DFT results

When a Si vacancy with added 4 H near the interface of pseudomorphic Si0.75Ge0.25 on Si(001) (3.4 Å into the Si from interface 1) is calculated with HISS (remark: one site in one model; a nearby site is lower; a lower state of another sort isn't counted; not checked against measurements), the energy required to remove 4 H as free atoms, with the charge staying at 0 is 12.98 eV and the binding energy w.r.t. 4 gas-phase H atoms (positive when bound), mid-gap Fermi level of Si0.75Ge0.25 is 12.98 eV.

We ran HISS on a Si vacancy with added 4 H near the interface of SiO2 on 4H-SiC(11-20) (2.3 Å into the 4H-SiC from interface 1) (remark: one site in one model; the defect moves or rebonds away from this site; a broken-symmetry spin state; not checked against measurements) and found that its energy required to remove 4 H as free atoms, with the charge staying at 0 is 15.31 eV.